{"compound": "Si occupying one C site near the interface between (11-20)-oriented 4H-SiC and its SiO2 overlayer", "system": "in 4H-SiC, d = 6.8 Å from interface 2, site CN = 4 (Si)", "method": "r2SCAN meta-GGA", "remark": "one site in one model; shallow levels aren't counted", "equilibrium charge state for E_F = E_VBM of 4H-SiC [e]": 1, "lowest-formation-energy charge state at the 4H-SiC conduction band minimum [e]": 0.00}